Calculated properties

r2SCAN+rVV10 run on orthorhombic Sr2Pd3Sb3 (space group Immm) finished: C_abs/V of a small sphere in water (400–700 nm) = 19 μm²/μm³, C_abs/V of a small sphere in water (700–1350 nm) = 9.2 μm²/μm³
DFT-r2SCAN run on tetragonal Ca4Zn (space group P-421c) finished: C_abs/V of a small sphere in water (400–700 nm) = 66 μm²/μm³, C_abs/V of a small sphere in water (700–1350 nm) = 4.7 μm²/μm³